Simulation summary

- wolframite-type NiMoO4 (P2/c), element: Li: r²SCAN+U mean binding energy of Li in the voids 2.04 eV, mean voltage on filling with Li 2.04 V, swelling on filling with Li 8.2 %, Li atoms taken up per formula unit 1, energy above rivals once filled with Li 128 meV per atom
- CaTi3O7 (#62), element: Li: HSE06 mean binding energy of Li in the voids 1.29 eV, mean voltage on filling with Li 1.29 V, swelling on filling with Li 1.8 %, computed band gap once filled with Li 0.96 eV